Formula	Space group	Theory	m(Ti) [μB]
TiCr5	Cmmm	r²SCAN	-0.44